First-principles data

When rhombohedral LaWAs3 (#167) is calculated with PET-OMat-S (machine-learned potential), the atomic volume is 23 Å³ per atom.
When rhombohedral BaSrTi2O6 (#160) (ε_biax = +1% in the (0001) plane) is calculated with rigid-ion Morse (force field) (remark: doubtful), the atomic volume is 13 Å³ per atom.
When orthorhombic Zr3AlN (#63) (ε_biax = -1% in the (001) plane) is calculated with SevenNet-0 (machine-learned potential), the atomic volume is 17 Å³ per atom.
When tetragonal Mo6PtNi (#123) is calculated with vdW-DF-cx, the atomic volume is 15 Å³ per atom.